First-principles data

crystal & space group & case & functional & remark & result & experiment \\
\hline
ScZn3AlO6 & R3m & - & M08-SO & - & calculated E_g (direct) 6.584 eV & - \\
Hg3Zn5S6Te2 & P3m1 & ε_[0001] = -1%, uniaxial & LDA & doubtful: the gap is so narrow that the bands may be crossed or inverted & calculated E_g (direct) 0.022 eV & - \\
In7AlSb8 & Amm2 & -3% uniaxial deformation along [010], cell otherwise fixed & HSE06 & - & calculated E_g (direct) 0.567 eV; elastic strain energy 8.467 meV atom⁻¹; uniaxial normal stress (compression negative) -2.695 GPa & - \\
MoW3S7Te & P3m1 & - & r²SCAN & - & calculated E_g (direct) 0.944 eV & - \\
BaTiO3 & I4/m & - & PBEsol & - & calculated E_g (direct) 2.774 eV & BaTiO3 (P4mm): smallest direct gap = 3.05 eV (298 K, optical absorption) \\
C8H8Br4 & P21/c & +2.25% biaxial strain parallel to (001), zero out-of-plane strain & r2SCAN+D3(BJ) & - & calculated E_g (direct) 3.588 eV & - \\
LuZn2SbO6 & R3 & - & HSE12s & - & calculated E_g (direct) 4.508 eV; hole effective mass m_h* harmonically averaged over directions 3.004 m0 & - \\
CO2 & P42/mnm & - & LC-ωPBE & - & calculated E_g (direct) 14.60 eV & - \\
Pb2Bi2S3Po2 & P-3m1 & - & LDA & - & calculated E_g (direct) 0.159 eV & - \\
Ca4MgTe5 & R-3m & under 3 GPa & WC & - & calculated E_g (direct) 2.482 eV & - \\
LiScPb2O6 & R3 & - & evGW@r2SCAN & - & calculated E_g (direct) 2.487 eV & - \\
Cs3VTe4 & I-43m & - & evGW@r2SCAN & - & calculated E_g (direct) 3.264 eV & - \\
ZrSnSe2S2 & P-4 & - & HSE06@PBE & - & calculated E_g (direct) 2.158 eV & - \\
Mg4CdHgSe6 & P1 & - & B3LYP & - & calculated E_g (direct) 2.680 eV & - \\
Cd3BeSSe3 & P3m1 & - & HLE17 & - & calculated E_g (direct) 1.790 eV & - \\
CSi5 & C222 & under biaxial strain of +4.5% in the (010) plane & r²SCAN & doubtful: the gap is so narrow that the bands may be crossed or inverted & calculated E_g (direct) 0.062 eV & - \\